Relaxed structures from a DFT study of these cases:
- the reaction Ti(dmae)2* + Hdmae(g) → Ti(dmae)3* + H* (on O) (dmae = 2-dimethylaminoethoxide) at a top Ti atom (originally bonded to 5 O) on bare rutile TiO2(110)
- a top Ti atom (originally bonded to 5 O) carrying 2 dmae (the surface has 2 H on its O atoms; dmae = 2-dimethylaminoethoxide) on bare rutile TiO2(110)
- a top Ti atom (originally bonded to 5 O) carrying 3 dmae (the surface has 3 H on its O atoms; dmae = 2-dimethylaminoethoxide) on bare rutile TiO2(110)

They can include metastable forms and reference structures, such as a clean host or a free molecule. Learned potentials proposed many of the starting structures, and made any amorphous part.

A slab (C12H45N3O81Ti36), relaxed in r2SCAN+rVV10 with the first 54 atoms held:
177
Lattice="10.9719 0 0 3.3121 10.4601 0 0 0 30" pbc="T T F"
H 0.693 0.504 6
H 3.074 2.247 6
H 5.455 3.991 6
H 7.835 5.734 6
H 10.216 7.477 6
H 12.597 9.221 6
H 6.201 1.511 6.433
O 2.484 1.582 6.391
O 4.865 3.325 6.391
H 8.581 3.255 6.433
H 10.962 4.998 6.433
O 7.245 5.068 6.391
H 2.371 6.741 6.433
O 9.626 6.812 6.391
H 4.751 8.485 6.433
O 12.007 8.555 6.391
H 7.132 10.228 6.433
O 3.415 10.299 6.391
O 6.676 0.872 7.001
O 9.057 2.615 7.001
O 11.438 4.358 7.001
O 2.846 6.102 7.001
O 5.227 7.845 7.001
O 7.608 9.588 7.001
Ti 0 0 8.27
Ti 5.486 0 8.27
O 9.032 0.152 8.27
O 4.321 1.591 8.27
Ti 2.381 1.743 8.27
Ti 7.867 1.743 8.27
O 11.413 1.895 8.27
O 6.701 3.335 8.27
Ti 4.761 3.487 8.27
Ti 10.247 3.487 8.27
O 2.821 3.639 8.27
O 9.082 5.078 8.27
Ti 1.656 5.23 8.27
Ti 7.142 5.23 8.27
O 5.202 5.382 8.27
O 11.463 6.821 8.27
Ti 4.037 6.973 8.27
Ti 9.523 6.973 8.27
O 7.583 7.125 8.27
O 2.871 8.565 8.27
Ti 6.417 8.717 8.27
Ti 11.903 8.717 8.27
O 9.963 8.869 8.27
O 5.252 10.308 8.27
O 6.676 0.872 9.538
O 9.057 2.615 9.538
O 11.438 4.358 9.538
O 2.846 6.102 9.538
O 5.227 7.845 9.538
O 7.608 9.588 9.538
O 0.034 0.004 10.299
O 2.399 1.727 10.304
O 4.785 3.472 10.3
O 7.145 5.211 10.31
O 9.528 6.953 10.291
O 11.936 8.717 10.284
Ti 10.741 7.834 11.396
O 8.648 0.713 11.532
O 2.411 4.208 11.533
Ti 5.906 4.278 11.51
Ti 11.427 4.32 11.509
O 9.51 4.515 11.52
O 4.796 5.935 11.528
Ti 8.289 6.039 11.501
Ti 2.858 6.118 11.548
O 11.879 6.262 11.522
O 7.191 7.671 11.529
O 3.302 7.994 11.52
O 9.569 9.416 11.527
Ti 13.186 9.649 11.473
Ti 1.298 0.865 11.63
Ti 6.677 0.856 11.648
O 4.761 1.011 11.589
O 11.013 2.462 11.555
Ti 3.513 2.586 11.59
O 7.125 2.759 11.57
Ti 5.257 7.812 11.584
O 5.69 9.723 11.568
Ti 9.069 2.586 11.655
Ti 7.641 9.571 11.656
O 2.399 1.744 12.817
O 9.541 6.985 12.831
O 11.902 8.715 12.815
O 4.764 3.509 12.852
O 7.198 5.228 12.891
O 3.32 10.412 12.874
O 6.77 0.802 13.529
O 9.061 2.635 13.527
O 11.386 4.391 13.474
O 2.837 6.152 13.475
O 5.257 7.8 13.49
O 7.655 9.528 13.543
H 3.555 1.358 14.311
H 1.261 2.064 14.443
Ti 12.544 5.3 14.551
Ti 9.504 6.987 14.603
Ti 11.937 8.751 14.583
O 4.397 1.569 14.762
O 11.352 1.869 14.815
Ti 4.729 3.499 14.769
Ti 7.146 5.178 14.765
O 5.256 5.392 14.828
Ti 4.188 7.022 14.83
Ti 3.467 10.391 14.799
Ti 7.892 1.672 14.912
O 6.689 3.35 14.916
O 2.879 3.827 14.863
O 2.838 8.513 14.933
O 5.193 10.159 14.898
O 9.045 0.079 15.015
Ti 10.202 3.487 14.965
O 9.133 5.125 14.966
O 11.469 6.844 14.981
O 7.654 7.081 15.006
Ti 6.486 8.766 14.952
O 10.027 8.803 15.017
Ti 8.859 10.421 15.023
O 9.073 2.63 16.036
O 11.649 4.259 16.034
O 5.233 7.807 16.02
O 6.678 0.906 16.079
O 2.85 5.98 16.142
O 7.624 9.597 16.102
H 2.387 6.596 16.721
O 4.446 3.634 16.774
Ti 2.431 3.757 16.813
O 2.2 2.007 17.116
H 7.227 2.958 17.278
H 12.773 9.025 17.314
N 7.021 5.035 17.386
H 5.419 9.698 17.362
N 3.43 10.359 17.397
H 9.072 4.547 17.49
H 8.705 6.289 17.462
H 3.416 8.262 17.461
H 9.269 0.9 17.676
H 10.687 1.945 17.738
H 5.121 5.909 17.689
H 11.468 6.395 17.7
C 8.392 5.317 17.844
H 6.486 7.021 17.798
H 10.016 8.103 17.761
C 13.76 9.095 17.774
C 5.199 3.316 17.931
C 6.676 3.677 17.871
C 10.298 0.971 18.021
C 6.145 6.018 18.04
C 4.792 10.318 17.994
H 5.158 2.233 18.105
C 2.143 1.194 18.251
O 2.06 4.42 18.463
H 3.161 0.964 18.594
H 4.718 3.815 18.78
C 11.735 6.42 18.762
C 10.212 8.286 18.819
H 7.03 3.58 18.913
H 8.432 5.362 18.94
H 12.69 6.97 18.868
H 10.955 9.101 18.886
H 13.627 9.054 18.865
H 11.061 4.398 19.049
H 4.725 9.83 18.981
H 10.318 0.865 19.116
H 1.64 1.739 19.061
H 6.18 5.879 19.132
C 11.979 4.98 19.201
H 9.285 8.64 19.274
N 10.65 7.066 19.481
H 12.239 4.932 20.264
C 10.99 7.348 20.863
H 11.858 8.029 20.95
H 11.22 6.43 21.403
H 10.139 7.822 21.355

A slab (C12H45N3O81Ti36), relaxed in r2SCAN+rVV10 with the first 54 atoms held:
177
Lattice="10.9719 0 0 3.3121 10.4601 0 0 0 30" pbc="T T F"
H 0.693 0.504 6
H 3.074 2.247 6
H 5.455 3.991 6
H 7.835 5.734 6
H 10.216 7.477 6
H 12.597 9.221 6
H 6.201 1.511 6.433
O 2.484 1.582 6.391
O 4.865 3.325 6.391
H 8.581 3.255 6.433
H 10.962 4.998 6.433
O 7.245 5.068 6.391
H 2.371 6.741 6.433
O 9.626 6.812 6.391
H 4.751 8.485 6.433
O 12.007 8.555 6.391
H 7.132 10.228 6.433
O 3.415 10.299 6.391
O 6.676 0.872 7.001
O 9.057 2.615 7.001
O 11.438 4.358 7.001
O 2.846 6.102 7.001
O 5.227 7.845 7.001
O 7.608 9.588 7.001
Ti 0 0 8.27
Ti 5.486 0 8.27
O 9.032 0.152 8.27
O 4.321 1.591 8.27
Ti 2.381 1.743 8.27
Ti 7.867 1.743 8.27
O 11.413 1.895 8.27
O 6.701 3.335 8.27
Ti 4.761 3.487 8.27
Ti 10.247 3.487 8.27
O 2.821 3.639 8.27
O 9.082 5.078 8.27
Ti 1.656 5.23 8.27
Ti 7.142 5.23 8.27
O 5.202 5.382 8.27
O 11.463 6.821 8.27
Ti 4.037 6.973 8.27
Ti 9.523 6.973 8.27
O 7.583 7.125 8.27
O 2.871 8.565 8.27
Ti 6.417 8.717 8.27
Ti 11.903 8.717 8.27
O 9.963 8.869 8.27
O 5.252 10.308 8.27
O 6.676 0.872 9.538
O 9.057 2.615 9.538
O 11.438 4.358 9.538
O 2.846 6.102 9.538
O 5.227 7.845 9.538
O 7.608 9.588 9.538
O 2.404 1.723 10.305
O 4.793 3.466 10.311
O 7.145 5.2 10.314
O 9.533 6.942 10.289
O 11.941 8.709 10.28
O 3.356 10.459 10.295
Ti 10.747 7.83 11.393
O 8.649 0.711 11.516
O 11.02 2.459 11.546
O 2.411 4.203 11.521
Ti 5.907 4.271 11.547
Ti 11.439 4.319 11.505
O 9.515 4.508 11.532
O 4.796 5.929 11.512
Ti 8.291 6.028 11.492
O 11.882 6.255 11.535
O 7.196 7.664 11.513
O 3.305 7.99 11.531
O 9.576 9.411 11.511
Ti 13.192 9.654 11.469
Ti 1.308 0.858 11.641
Ti 6.685 0.859 11.64
O 4.765 1.008 11.593
Ti 3.52 2.595 11.577
O 7.128 2.756 11.584
Ti 2.87 6.124 11.55
Ti 5.272 7.807 11.573
Ti 7.657 9.568 11.643
O 5.69 9.717 11.576
Ti 9.085 2.583 11.66
O 2.408 1.747 12.824
O 9.542 6.984 12.826
O 11.904 8.718 12.806
O 4.746 3.522 12.88
O 7.194 5.221 12.893
O 14.275 10.435 12.866
O 6.785 0.785 13.521
O 9.087 2.613 13.529
O 11.413 4.354 13.484
O 2.86 6.114 13.478
O 5.283 7.752 13.476
O 7.679 9.507 13.521
H 3.628 1.379 14.149
H 1.28 2.064 14.413
Ti 12.555 5.279 14.556
Ti 9.523 6.974 14.596
Ti 11.944 8.748 14.574
O 4.401 1.56 14.727
Ti 4.708 3.499 14.83
Ti 7.17 5.144 14.773
Ti 4.206 7.011 14.817
O 5.198 10.098 14.791
Ti 3.483 10.378 14.803
Ti 7.904 1.662 14.907
O 11.412 1.865 14.872
O 6.69 3.334 14.926
O 9.148 5.105 14.938
O 5.268 5.378 14.871
O 2.848 8.503 14.922
Ti 6.518 8.721 14.924
O 9.052 0.071 15.019
Ti 10.232 3.476 14.983
O 2.874 3.83 14.982
O 11.484 6.838 14.955
O 7.671 7.059 15.006
O 10.038 8.794 15.01
Ti 8.875 10.412 14.999
O 9.076 2.627 16.027
O 5.246 7.805 16.008
O 6.673 0.9 16.065
O 11.639 4.306 16.066
O 7.632 9.576 16.071
O 2.846 6.034 16.151
H 2.668 0.964 16.254
H 2.348 6.695 16.645
O 4.433 3.623 16.835
Ti 2.407 3.971 16.972
C 2.542 1.048 17.328
H 7.178 2.93 17.287
N 3.549 10.406 17.283
N 7.139 5.026 17.364
H 8.911 6.172 17.445
H 3.493 8.312 17.409
H 12.865 9.125 17.43
H 9.162 4.412 17.478
H 9.396 0.962 17.608
H 10.829 2.005 17.595
H 5.306 6.03 17.65
H 5.398 9.47 17.584
O 2.117 2.345 17.664
H 6.739 7.053 17.719
H 3.523 0.863 17.781
C 8.528 5.222 17.822
C 2.93 9.167 17.772
C 4.933 10.424 17.834
C 10.438 1.045 17.903
C 6.703 3.702 17.881
C 5.21 3.448 18.008
C 6.335 6.081 17.995
H 5.114 2.41 18.351
O 2.279 4.866 18.535
H 11.973 7.301 18.53
H 4.78 4.086 18.787
H 1.539 0.032 18.93
H 7.081 3.597 18.912
H 8.562 5.252 18.917
H 3.303 6.607 18.904
H 2.925 9.162 18.87
H 10.518 0.963 18.996
H 6.367 5.975 19.091
C 2.504 5.983 19.329
H 9.817 7.748 19.354
C 12.246 6.861 19.497
N 11.063 6.2 20.014
H 12.555 7.701 20.156
H 2.859 5.648 20.313
C 10.039 7.195 20.27
H 9.122 6.711 20.609
H 11.989 4.578 20.96
H 10.347 7.925 21.042
C 11.325 5.408 21.2
H 10.383 4.991 21.561
H 11.772 5.999 22.022

A slab (C12H45N3O81Ti36), relaxed in r2SCAN+rVV10 with the first 54 atoms held:
177
Lattice="10.9719 0 0 3.3121 10.4601 0 0 0 30" pbc="T T F"
H 0.693 0.504 6
H 3.074 2.247 6
H 5.455 3.991 6
H 7.835 5.734 6
H 10.216 7.477 6
H 12.597 9.221 6
H 6.201 1.511 6.433
O 2.484 1.582 6.391
O 4.865 3.325 6.391
H 8.581 3.255 6.433
H 10.962 4.998 6.433
O 7.245 5.068 6.391
H 2.371 6.741 6.433
O 9.626 6.812 6.391
H 4.751 8.485 6.433
O 12.007 8.555 6.391
H 7.132 10.228 6.433
O 3.415 10.299 6.391
O 6.676 0.872 7.001
O 9.057 2.615 7.001
O 11.438 4.358 7.001
O 2.846 6.102 7.001
O 5.227 7.845 7.001
O 7.608 9.588 7.001
Ti 0 0 8.27
Ti 5.486 0 8.27
O 9.032 0.152 8.27
O 4.321 1.591 8.27
Ti 2.381 1.743 8.27
Ti 7.867 1.743 8.27
O 11.413 1.895 8.27
O 6.701 3.335 8.27
Ti 4.761 3.487 8.27
Ti 10.247 3.487 8.27
O 2.821 3.639 8.27
O 9.082 5.078 8.27
Ti 1.656 5.23 8.27
Ti 7.142 5.23 8.27
O 5.202 5.382 8.27
O 11.463 6.821 8.27
Ti 4.037 6.973 8.27
Ti 9.523 6.973 8.27
O 7.583 7.125 8.27
O 2.871 8.565 8.27
Ti 6.417 8.717 8.27
Ti 11.903 8.717 8.27
O 9.963 8.869 8.27
O 5.252 10.308 8.27
O 6.676 0.872 9.538
O 9.057 2.615 9.538
O 11.438 4.358 9.538
O 2.846 6.102 9.538
O 5.227 7.845 9.538
O 7.608 9.588 9.538
O 0.032 0.006 10.308
O 2.395 1.732 10.314
O 4.766 3.457 10.291
O 7.141 5.214 10.285
O 9.547 6.973 10.284
O 11.938 8.726 10.295
Ti 8.309 6.095 11.413
Ti 10.783 7.846 11.426
O 2.409 4.208 11.546
Ti 5.896 4.263 11.464
Ti 11.424 4.335 11.545
O 9.504 4.519 11.511
O 4.79 5.927 11.532
Ti 2.886 6.116 11.517
O 11.879 6.27 11.528
O 7.198 7.669 11.535
O 3.291 7.989 11.537
O 9.564 9.414 11.542
Ti 13.197 9.664 11.496
O 8.648 0.719 11.551
Ti 1.295 0.873 11.627
O 4.757 1.005 11.595
O 11.006 2.464 11.569
Ti 3.5 2.591 11.62
O 7.12 2.758 11.56
Ti 7.643 9.593 11.597
O 5.692 9.729 11.569
Ti 6.693 0.854 11.681
Ti 9.072 2.609 11.664
Ti 5.247 7.829 11.702
O 2.399 1.731 12.832
O 4.778 3.506 12.843
O 7.198 5.209 12.806
O 9.532 6.97 12.827
O 11.894 8.731 12.832
O 3.322 10.417 12.892
O 6.761 0.823 13.548
O 9.046 2.662 13.547
O 11.377 4.403 13.483
O 2.834 6.153 13.482
O 5.246 7.804 13.519
O 7.628 9.529 13.551
H 3.556 1.39 14.347
H 1.256 2.088 14.475
Ti 7.134 5.199 14.577
Ti 12.527 5.328 14.615
Ti 9.502 6.986 14.595
Ti 11.907 8.792 14.609
O 4.406 1.585 14.787
O 11.346 1.875 14.835
Ti 4.689 3.541 14.77
O 2.859 3.758 14.844
O 5.262 5.405 14.781
Ti 3.437 10.404 14.833
Ti 3.939 6.905 14.945
O 2.825 8.525 14.939
Ti 6.493 8.743 14.874
O 9.032 0.094 15.038
Ti 7.839 1.734 14.967
O 6.698 3.385 14.962
Ti 10.177 3.497 14.981
O 9.101 5.137 15.003
O 11.434 6.858 14.96
O 7.615 7.059 14.969
O 10.003 8.812 15.008
O 5.146 10.055 14.978
Ti 8.826 10.425 15.038
O 11.645 4.268 16.042
O 2.847 5.988 16.028
O 6.653 0.907 16.104
O 9.054 2.653 16.07
O 7.603 9.565 16.085
O 5.27 7.665 16.163
H 5.664 6.914 16.696
O 4.422 3.73 16.788
Ti 2.425 3.759 16.818
O 2.218 2.001 17.102
H 7.181 4.113 17.267
H 12.704 9.113 17.343
H 5.387 9.674 17.341
H 3.293 8.265 17.433
N 3.413 10.379 17.395
H 10.277 8.319 17.636
H 9.282 0.964 17.71
H 10.724 1.976 17.74
H 8.249 6.145 17.685
H 11.808 6.617 17.705
C 13.706 9.131 17.774
H 5.605 2.424 17.852
C 5.235 3.453 17.917
C 10.319 1.011 18.032
C 6.45 4.36 18.04
N 6.197 5.807 18
C 4.781 10.311 17.977
H 7.319 7.579 18.148
C 2.168 1.174 18.228
C 7.442 6.508 18.323
H 3.191 0.921 18.541
O 2.012 4.418 18.455
H 4.179 5.8 18.614
H 10.939 4.512 18.66
C 10.288 8.378 18.727
H 4.609 3.538 18.814
C 11.777 6.48 18.789
C 5.142 6.2 18.934
H 5.073 7.289 18.945
H 13.6 9.085 18.868
H 6.921 4.094 19.006
H 11.034 9.135 19.026
H 4.71 9.832 18.968
H 10.36 0.906 19.126
H 1.695 1.72 19.054
C 11.847 4.982 19.061
H 9.308 8.733 19.05
H 12.681 6.962 19.209
N 10.549 7.069 19.302
H 7.746 6.34 19.366
H 5.357 5.854 19.958
H 11.897 4.774 20.136
C 10.546 7.152 20.751
H 9.606 7.593 21.087
H 11.373 7.778 21.137
H 10.63 6.162 21.197

A slab (C12H45N3O81Ti36), relaxed in r2SCAN+rVV10 with the first 54 atoms held:
177
Lattice="10.9719 0 0 3.3121 10.4601 0 0 0 30" pbc="T T F"
H 0.693 0.504 6
H 3.074 2.247 6
H 5.455 3.991 6
H 7.835 5.734 6
H 10.216 7.477 6
H 12.597 9.221 6
H 6.201 1.511 6.433
O 2.484 1.582 6.391
O 4.865 3.325 6.391
H 8.581 3.255 6.433
H 10.962 4.998 6.433
O 7.245 5.068 6.391
H 2.371 6.741 6.433
O 9.626 6.812 6.391
H 4.751 8.485 6.433
O 12.007 8.555 6.391
H 7.132 10.228 6.433
O 3.415 10.299 6.391
O 6.676 0.872 7.001
O 9.057 2.615 7.001
O 11.438 4.358 7.001
O 2.846 6.102 7.001
O 5.227 7.845 7.001
O 7.608 9.588 7.001
Ti 0 0 8.27
Ti 5.486 0 8.27
O 9.032 0.152 8.27
O 4.321 1.591 8.27
Ti 2.381 1.743 8.27
Ti 7.867 1.743 8.27
O 11.413 1.895 8.27
O 6.701 3.335 8.27
Ti 4.761 3.487 8.27
Ti 10.247 3.487 8.27
O 2.821 3.639 8.27
O 9.082 5.078 8.27
Ti 1.656 5.23 8.27
Ti 7.142 5.23 8.27
O 5.202 5.382 8.27
O 11.463 6.821 8.27
Ti 4.037 6.973 8.27
Ti 9.523 6.973 8.27
O 7.583 7.125 8.27
O 2.871 8.565 8.27
Ti 6.417 8.717 8.27
Ti 11.903 8.717 8.27
O 9.963 8.869 8.27
O 5.252 10.308 8.27
O 6.676 0.872 9.538
O 9.057 2.615 9.538
O 11.438 4.358 9.538
O 2.846 6.102 9.538
O 5.227 7.845 9.538
O 7.608 9.588 9.538
O 2.399 1.734 10.307
O 4.776 3.456 10.286
O 7.146 5.211 10.282
O 9.551 6.969 10.285
O 11.937 8.722 10.297
O 3.342 10.459 10.304
Ti 8.313 6.087 11.416
Ti 10.771 7.848 11.438
O 11.011 2.462 11.545
Ti 5.897 4.269 11.458
Ti 11.418 4.327 11.528
O 9.502 4.511 11.516
O 4.79 5.924 11.531
Ti 2.878 6.099 11.52
O 11.879 6.265 11.54
O 7.197 7.669 11.533
O 3.293 7.994 11.544
O 9.565 9.41 11.549
Ti 13.198 9.643 11.474
O 8.649 0.716 11.551
Ti 1.3 0.891 11.631
O 4.76 1.002 11.591
Ti 3.514 2.571 11.626
O 7.139 2.76 11.579
O 2.412 4.212 11.555
Ti 7.63 9.581 11.603
O 5.688 9.725 11.576
Ti 6.687 0.849 11.698
Ti 9.07 2.587 11.654
Ti 5.242 7.825 11.71
O 2.407 1.727 12.812
O 4.792 3.499 12.835
O 7.196 5.217 12.802
O 9.526 6.965 12.825
O 11.897 8.731 12.832
O 3.31 10.446 12.895
O 11.354 4.372 13.478
O 2.841 6.168 13.49
O 5.24 7.792 13.528
O 6.746 0.821 13.552
O 9.118 2.613 13.571
O 7.622 9.522 13.554
H 3.483 1.39 14.495
Ti 7.13 5.197 14.576
Ti 12.507 5.298 14.558
Ti 9.501 6.966 14.6
Ti 11.9 8.775 14.611
O 4.385 1.576 14.816
Ti 4.703 3.519 14.754
O 2.899 3.808 14.815
O 5.268 5.405 14.804
Ti 3.42 10.397 14.784
O 6.702 3.376 14.93
O 11.438 6.84 14.918
Ti 6.47 8.738 14.883
O 9.022 0.08 15.038
Ti 7.837 1.719 15.005
Ti 10.168 3.454 14.981
O 9.104 5.123 15.011
Ti 3.928 6.895 14.968
O 7.614 7.05 14.978
O 2.813 8.514 14.972
O 9.998 8.796 15.011
O 5.139 10.043 14.987
Ti 8.815 10.406 15.034
O 11.317 1.821 15.072
H 1.103 1.898 15.713
O 11.672 4.284 16.034
O 6.644 0.889 16.111
O 8.991 2.686 16.097
O 2.845 5.963 16.067
O 7.598 9.556 16.088
O 5.246 7.672 16.175
O 4.451 3.729 16.794
Ti 2.475 3.907 16.798
H 5.588 6.931 16.767
O 2.183 2.081 16.928
H 7.162 4.342 17.218
H 11.205 8.01 17.342
H 5.421 9.719 17.341
N 0.169 0.013 17.47
H 3.357 8.375 17.467
H 12.769 9.233 17.49
H 8.024 6.474 17.615
H 10.082 6.715 17.733
H 9.367 1.068 17.823
H 10.811 2.075 17.817
H 5.76 2.495 17.79
C 5.305 3.487 17.898
C 13.791 9.229 17.868
C 6.444 4.487 18.031
C 4.87 10.409 17.971
C 10.412 1.11 18.12
C 2.286 1.276 18.081
N 6.072 5.906 18.082
C 10.524 7.653 18.114
H 9.727 8.389 18.232
H 3.343 1.04 18.261
H 12.914 6.829 18.316
H 7.036 7.759 18.31
C 7.268 6.694 18.367
O 2.076 4.391 18.495
H 11.089 4.969 18.548
H 4.697 3.486 18.811
H 4.118 5.665 18.819
H 1.918 1.849 18.941
H 6.98 4.208 18.957
H 13.739 9.15 18.964
H 4.861 9.997 18.997
C 12.01 5.094 19.134
C 5.043 6.175 19.08
H 4.847 7.249 19.103
H 10.479 1.013 19.215
C 12.373 6.583 19.232
H 7.681 6.463 19.361
N 11.253 7.499 19.354
H 11.847 4.653 20.124
H 5.359 5.856 20.087
H 13.053 6.74 20.077
H 9.856 6.261 20.415
C 10.402 7.217 20.491
H 9.662 8.013 20.599
H 11.008 7.187 21.4
